Calculated properties

Task: estimate the r²SCAN molecular dynamics result for the recoil ejection of HfCl from the surface of (-111) surface of monoclinic HfO2, originally clean, then dosed with 3.1 HCl per nm² (25.35 eV recoil of HfCl as a whole along the outward surface normal, 5 Hf-O bonds to the surface, Hf 2.47 Å below the highest atom, 1.31 nm² cell, 0 K, single trajectory, departing fragment = kicked atoms plus any ligands still attached, minus any atoms that broke away).
Answer: magnetic moment within the departing fragment's atomic spheres (at 11.8 fs) 0.00 μB, magnetic moment within the departing fragment's atomic spheres (at 22.3 fs) 0.00 μB, magnetic moment within the departing fragment's atomic spheres (at 34.3 fs) 0.00 μB, magnetic moment within the departing fragment's atomic spheres (at 47.8 fs) 0.00 μB, magnetic moment within the departing fragment's atomic spheres (at 62.8 fs) 0.00 μB and magnetic moment within the departing fragment's atomic spheres (at 80.8 fs) 0.00 μB